First-principles data

formula	space group	system	method	result
Eu3Cu2Se4	#166	-	DFT-r2SCAN	ΔHf -1.56 eV per atom
Li6O2(O2)	#151	-	DFT-r2SCAN	computed Eg^dir 4.07 eV
Co7Ge	#229	double counting: fixed, bands: pbesol, kelvin: 600	PBEsol+DMFT at 600 K with a fixed double counting, paramagnetic	PM-state E_gap (DMFT) 0.0 eV; m*/m_DFT from DMFT 3.45; γ_DMFT per f.u. 312.3 mJ/(mol K²); maximum persistent local magnetic moment along one axis in the paramagnetic state (DMFT) 1.42 μ_B; largest instantaneous local magnetic moment along one axis from DMFT 1.80 μ_B
Ca3ScAlSb4	#12	-	DFT-r2SCAN	cell volume per atom 28.8 Å3/atom
NaBi2SbO6	#60	without spin polarization	r²SCAN+rVV10	density 7.30 g/cc; energy of cohesion 4.20 eV per atom
Pt2ZrSe4	#10	-	a learned potential, on a structure that the potential relaxed and DFT didn't	mean atomic volume of the structure optimised with a machine-learned potential and not with DFT 21.13 Å3/atom; E_f (MLIP energy and geometry, not DFT-relaxed) -0.808 eV per atom; MLP-predicted formation energy with respect to competing phases for a structure relaxed by the MLP only, without DFT 58 meV atom⁻¹
TiNbSn2	Pmm2	-	DFT-r2SCAN	cell volume per atom 20.2 Å3/atom
SrAgAuGe	#25	-	DFT-r2SCAN	ΔHf -0.55 eV per atom